DFT results

hydroxylated (101) face of α-cristobalite SiO2 with 4.9 OH nm⁻² present as single silanols, band of the bend of OH bonded to Hf and Si (one mode per cell) at the reacting site after the step Hf-O-H* + SiH(NMe2)3 → Hf-O-SiH(NMe2)2* + HNMe2 (earlier: HfCl4 binds at O-H and loses Cl as HCl, then H2O replaces the grafted group's Cl with OH, releasing HCl (three times)), cell covering 1.6 square nanometres; DFT-PBEsol (remark: such values missed their lab check in r2SCAN+rVV10; the product may have lower forms); harmonic wavenumber: 960 cm-1